{"compound": "GeSi2Sn", "space_group": "I212121", "system": "neutral vacancy on the Sn sublattice, 32 atoms/cell", "method": "MS2", "computed energy gap between occupied and unoccupied states [eV]": 0.000}
{"compound": "AuHgS(001) surface", "space_group": "C2/m", "system": "t_film = 12.9 Å", "method": "HSE12", "computed bandgap energy [eV]": 0.00}
{"compound": "BiK2Na(10-10) surface", "space_group": "P63/mmc", "system": "t_film = 9.8 Å", "method": "MS0", "conduction band minimum below the vacuum level [eV]": 2.32}
{"compound": "AgCuSb", "space_group": "P4/nmm", "system": "Pb dopant on a Sb site, sublattice concentration 1/8", "method": "DFT (LDA)", "average DOS within approximately ±0.4 eV of the Fermi level [states/eV per atom]": 0.315}